Relaxed structures from a DFT study of these cases:
- Pd in place of one Pt atom 1.0 Å below the Si-terminated PtSi(011) surface; axes b < a < c
- Pd in place of one Pt atom 4.0 Å below the Si-terminated PtSi(011) surface; axes b < a < c

They can include metastable forms, forms that only their symmetry keeps from distorting, and reference structures, such as a clean host or a free molecule. Many lattices were held, and may come from another functional. Learned potentials proposed many of the starting structures, and made any amorphous part.

A slab (1 Pd, 31 Pt and 32 Si atoms), relaxed in rev-vdW-DF2 with the first 20 atoms held:
64
Lattice="8.9815 0 0 -1.863 8.7861 0 0 0 24.9" pbc="T T F"
Si 0.197 2.176 5.5
Si 5.962 3.749 5.5
Si 3.756 6.569 5.5
Si 0.54 8.143 5.5
Pt 2.426 1.629 6.359
Pt 6.959 1.682 6.359
Pt 5.985 6.022 6.359
Pt 1.537 6.075 6.359
Pt -0.69 4.241 6.709
Pt 3.758 4.189 6.709
Pt -1.664 8.582 6.709
Pt 2.869 8.634 6.709
Si 4.755 2.121 7.567
Si 1.539 3.695 7.567
Si -0.667 6.514 7.567
Si 5.098 8.088 7.567
Si 1.659 0.991 8.597
Si 7.425 2.565 8.597
Si 5.218 5.384 8.597
Si 2.002 6.958 8.597
Pt 3.863 0.469 9.508
Pt 8.394 0.519 9.519
Pt 2.975 4.909 9.513
Pt 7.421 4.864 9.507
Pt 5.197 3.043 9.807
Pt 0.724 3.077 9.793
Pt -0.231 7.439 9.801
Pt 4.283 7.472 9.798
Si 2.971 2.557 10.626
Si 0.745 5.35 10.628
Si 6.528 6.952 10.632
Si 6.171 0.958 10.652
Si -0.142 1.426 11.737
Si 6.617 4.234 11.727
Si 3.417 5.821 11.732
Si 1.198 8.631 11.729
Pt -0.144 3.709 12.601
Pt 4.403 3.761 12.63
Pt 3.416 8.102 12.615
Pt -1.023 8.158 12.629
Pt 2.161 1.921 12.811
Pt 1.202 6.277 12.815
Pt 5.712 6.311 12.816
Pt 6.641 1.872 12.863
Si 4.405 1.451 13.721
Si 2.114 4.174 13.723
Si -1.02 5.843 13.718
Si 5.686 8.555 13.766
Si 1.178 0.342 14.931
Si 7.955 3.155 14.903
Si 4.754 4.744 14.923
Si 2.538 7.547 14.912
Pt 5.692 2.597 15.611
Pt 1.242 2.678 15.606
Pt 0.269 6.987 15.601
Pt 4.825 7.101 15.628
Pt 3.429 0.869 15.801
Pt 2.503 5.233 15.81
Pt 6.997 5.255 15.805
Pd 7.926 0.854 15.867
Si 5.657 0.342 16.749
Si 3.482 3.155 16.78
Si 0.258 4.717 16.769
Si 7.052 7.526 16.786

A slab (1 Pd, 31 Pt and 32 Si atoms), relaxed in rev-vdW-DF2 with the first 20 atoms held:
64
Lattice="8.9815 0 0 -1.863 8.7861 0 0 0 24.9" pbc="T T F"
Si 0.197 2.176 5.5
Si 5.962 3.749 5.5
Si 3.756 6.569 5.5
Si 0.54 8.143 5.5
Pt 2.426 1.629 6.359
Pt 6.959 1.682 6.359
Pt 5.985 6.022 6.359
Pt 1.537 6.075 6.359
Pt -0.69 4.241 6.709
Pt 3.758 4.189 6.709
Pt -1.664 8.582 6.709
Pt 2.869 8.634 6.709
Si 4.755 2.121 7.567
Si 1.539 3.695 7.567
Si -0.667 6.514 7.567
Si 5.098 8.088 7.567
Si 1.659 0.991 8.597
Si 7.425 2.565 8.597
Si 5.218 5.384 8.597
Si 2.002 6.958 8.597
Pt 3.867 0.461 9.513
Pt 8.387 0.517 9.495
Pt 2.967 4.91 9.499
Pt 7.421 4.857 9.511
Pt 5.186 3.046 9.797
Pt 0.722 3.072 9.802
Pt -0.232 7.444 9.79
Pt 4.3 7.454 9.832
Si 6.162 0.954 10.627
Si 2.967 2.554 10.633
Si 0.742 5.351 10.623
Si 6.546 6.948 10.66
Si -0.165 1.44 11.72
Si 6.6 4.258 11.735
Si 3.399 5.835 11.722
Si 1.184 8.633 11.731
Pt -0.15 3.711 12.613
Pt 4.372 3.784 12.612
Pt -1.074 8.149 12.603
Pt 3.413 8.104 12.635
Pt 2.144 1.912 12.821
Pt 6.602 1.903 12.807
Pt 1.19 6.295 12.807
Pd 5.683 6.304 12.851
Si 4.393 1.465 13.723
Si 2.097 4.181 13.72
Si -1.021 5.868 13.705
Si 5.659 8.579 13.717
Si 1.184 0.348 14.908
Si 7.952 3.156 14.906
Si 4.736 4.736 14.91
Si 2.533 7.551 14.921
Pt 5.679 2.61 15.611
Pt 1.246 2.683 15.616
Pt 0.261 7.005 15.609
Pt 4.811 7.077 15.607
Pt 7.913 0.849 15.805
Pt 3.436 0.867 15.809
Pt 2.485 5.238 15.808
Pt 6.992 5.263 15.776
Si 5.679 0.34 16.775
Si 3.471 3.159 16.778
Si 0.244 4.731 16.77
Si 7.032 7.548 16.769
